r2SCANh predicts that Ge_Ga in InGaSSe [C2/m, #12] (on 1 of 6 sublattice sites) (remark: doubtful) has a calculated max. energy gap near EF of 0.584 eV. SOGGA11 gives H_i^0 in Hf2NbAl [Cmcm, #63] (32-atom supercell, referenced to the pure elements) (remark: doubtful: it includes the strain energy of another functional's geometry) a ΔEf of 0.0 eV. r2SCAN meta-GGA gives C54-titanium disilicide(110) (4.1 Å thick film) an E_vac − EF of 3.8 eV. In experiments on TiSi2 (Fddd), the work function is 3.95 eV. SevenNet-0 (machine-learned potential) predicts that Ru_Ge in strontium orthogermanate (Sr2GeO4) [P2_1/c, #14] (on 1 of 4 sublattice sites) has a substitution energy E_sub of 4.2 eV. HSE06 hybrid DFT predicts that Ru6Pt [C2/m] has a DOS within ~0.4 eV of EF of 0.789 states/eV per atom. r2SCAN meta-GGA predicts that WCo7Rh [Imm2, #44] has a Co–neighbour distance averaged over the 12 closest atoms of 2.541 angstrom. DFT (PBEsol) gives PdNiSn(10-10) [P-62m, #189] (6.1 Å thick film) a DOS within ~0.2 eV of EF of 0.461 states/eV per atom. HSE06 hybrid DFT predicts that CdHg2Zn2Se5 [R3m, #160] has a calculated Eg (direct) of 0.761 eV.